Simulation summary

- 4H-SiC, complex formed by a boron dopant on a silicon site and a boron dopant on a silicon site, lowest-energy structure taken separately for each charge: DD-r2SCAN (remark: not checked against measurements) relaxation volume ΔV_rel of the 0 charge state -9.5 Å³, biaxial strain coefficient of the formation energy, (001) plane, tensile strain positive, charge state q = 0 249 meV/%, dE_f/dε for uniaxial stress ∥ [100] (ε > 0 in tension, q = 0, min. over orientations) 46 meV/%, strain derivative of the defect formation energy for uniaxial stress along [100] (tensile strain positive), charge state 0, maximum over defect orientations 139 meV/%
- an isolated pair of neutral N and Hg atoms, lowest electronic state found, the interaction energy over the bare nuclei's repulsion: scalar-relativistic r2SCAN (remark: not checked against measurements) screening function at an interatomic distance of 1.1 Å 0.00524, screening function at an interatomic distance of 1.2 Å 0.00352, screening function at an interatomic distance of 1.3 Å 0.00232, screening function at an interatomic distance of 1.4 Å 0.00151, screening function at an interatomic distance of 1.5 Å 0.000967, screening function at an interatomic distance of 1.6 Å 0.000625
- reaction Co(Me-amd)2(g) + Al(N(CH3)2)3(g) → CoAl(s) + 3 CH3NCH2(g) + 2 CH3CN(g) + C2H4(g) + 2 HCN(g) + 9/2 H2(g), Me-amd: N,N'-dimethylacetamidinate: ωB97M-V with measured sublimation enthalpies and rev-vdW-DF2's formation energy of the solid (remark: this method missed its lab check) ΔH_rxn(298 K) 6.69 eV
- amorphous InGaZnO4 of low density (5.24 g/cm³), O atom (neighbours Ga at 1.93 Å (which has 4 O), In at 2.10 Å (5 O), Zn at 2.23 Å (4 O), In at 2.28 Å (5 O)), defect-free, quenched sample 4, 1 eV broadening, energy scale calibrated to ZnO's measured peak: r2SCAN with half a core hole (remark: not checked against measurements; a learned potential made the glass) absolute height of the 1st of 4 peaks in the oxygen K-edge absorption spectrum 1.24 Mb, maximum cross-section σ_max of O K-edge absorption peak 2 of 4 0.96 Mb, oxygen K-edge X-ray absorption cross section at peak 3 of 4 0.72 Mb, oxygen K-edge X-ray absorption cross section at peak 4 of 4 0.70 Mb
- the gas-phase reaction SbH2I → SbH + HI: PBE0-D3(BJ) (remark: not checked against measurements) reaction enthalpy at 298 K 179.2 kJ mol⁻¹, molar reaction entropy Δ_rS_m at 298 K and 1 bar 120 J/(mol K)
- aqueous reaction of HF with Si(NH2)3–NHSiF3 (a molecular model of silicon nitride) to cleave the Si–N linkage, plus 3 explicit H2O, etchant conc. 1 M, proceeding associatively: PBE0-D3(BJ)/SMD//B3LYP-D4 (remark: this method missed its lab check; the change with temperature is unreliable; probably overstates the barrier, as another protonated group would leave first; ωB97M-V's Si-N barriers are far below those from measured etch rates) log10 k (Eyring, per bond, k in s⁻¹, 80 °C, 1 M etchant) -0.3
- NiSi (space group Pnma, No. 62), iridium dopant on a silicon site: LAK + defect scattering theory (remark: not checked against measurements) direction-averaged residual resistivity per atomic percent in the dilute limit 27.6 μΩ cm per at.%
- the transition state of the gas-phase oxidative addition Ru(CO)3 + N2H4 → Ru(NH2)2(CO)3, singlet path: ωB97X-D3(BJ) (remark: spin-contaminated) length of the N-N bond being cleaved 1.89 Å, MBO of the breaking N–N bond 0.57, Ru-N distance (shorter forming bond) 2.03 Å, Ru-N Mayer bond order (shorter forming bond) 0.56, Ru-N distance (longer forming bond) 2.19 Å, Ru-N Mayer bond order (longer forming bond) 0.51
- gas-phase reaction Rh(C2H4)2(acac) → Rh(C2H4)(acac) + C2H4, acac: acetylacetonate: a collision-limit estimate on r2SCAN-D4//PBE0-D3(BJ) with Lindemann falloff (remark: not checked against measurements) decadic logarithm of the maximum rate coefficient in s⁻¹ at 300 °C in 100 Pa of N2 2.0
- aqueous cleavage of the Si-O bond of Si(OH)2-O in the ring Si(OH)2O(Si(OH)2O)3 (a cluster model of SiO2) by HF2⁻, 3 additional explicit H₂O, etchant at 1 mol L⁻¹, alternative pathway (associative) rather than the lowest found: ωB97M-V/SMD//B3LYP-D4 (remark: this method missed its lab check) effective activation Gibbs energy at 25 °C (maximum rise above the lowest preceding minimum, reactants included) 54.3 kJ mol⁻¹
- a shorted capacitor of tetragonal (P4mm) PbTiO3 (001) between Pt(001) electrodes, 17 cation planes thick, ending in PbO, at -3% biaxial strain, fcc Pt strained to fit the film, abrupt single-domain model: RPBE on r2SCAN+rVV10 geometries (remark: the same calculation in HSE06 missed its lab check) electron Schottky barrier height with polarization pointing away from the interface 1.51 eV, EC − EF at the interface that the polarisation points towards 0.75 eV, Φp (P pointing away from the interface) 0.31 eV, hole Schottky barrier height with polarization pointing toward the interface 1.07 eV
- polar orthorhombic (Pca21) HfO2 with Al on 12.5% of the cation sites and Ta on 12.5% of the cation sites, stress-free, one quasi-random Hf24Al4Ta4O64 cell: HSE06 on r2SCAN+rVV10 geometries (remark: not checked against measurements) calculated VBM–CBM gap (counting any defect levels) 5.31 eV
- As dangling bond with one As, one Ga and one In back-bond near the Al2O3/As-terminated In0.5Ga0.5As(001) interface, 1.3 Å into the In0.5Ga0.5As from interface 1, the upper As-terminated (001) face of In0.5Ga0.5As against Al2O3, total charge 0, reaction: As-H + HF → As-F + H2: HISS (remark: one path at one site in one model; an end point may not be fully relaxed; not checked against measurements) product-state energy referenced to the isolated neutral passivated defect and gaseous HF 0.37 eV, ΔE(∞), reactants and products each at infinite separation 0.20 eV
- Li2ZnSi (space group P6_3/mmc, No. 194), r2SCAN-optimized geometry: DFT (PBEsol) ρ₀λ product along a (constant mean free path approximation) 28.8 ×10⁻¹⁶ Ω m², ρ₀λ product along c (constant mean free path approximation) 122 ×10⁻¹⁶ Ω m², ρ0λ from the directionally averaged conductivity in the constant-mean-free-path approximation 38.6 ×10⁻¹⁶ Ω m²
- gaseous MoO2Cl2(AsH3), name: (arsine)dichlorodioxomolybdenum: ωB97M-V//ωB97X-D3(BJ) As 4p weight in the hole orbital created by vertical ionization 40 %, Cl 3p weight in the hole orbital created by vertical ionization 33 %, As 4s weight in the hole orbital created by vertical ionization 9 %, H 1s weight in the hole orbital created by vertical ionization 8 %, O 2p weight in the hole orbital created by vertical ionization 7 %, rms radius of the hole orbital for vertical ionization 2.2 Å
- silanol-terminated SiO2(101) in the α-cristobalite structure, αOH = 4.9 OH/nm² (single silanols only), reaction O-SiH(NMe2)2* + H2O → O-SiH(NMe2)(OH)* + HNMe2 (co-reactant's ligand exchange; following O-H* + SiH(NMe2)3 → O-SiH(NMe2)2* + HNMe2; the grafted Si is bonded to one O of the surface), lateral cell area of 1.63 nm²: r2SCAN+rVV10 (remark: other bonds change too) change in zero-point energy from the separated reactants to the separated products 0.06 eV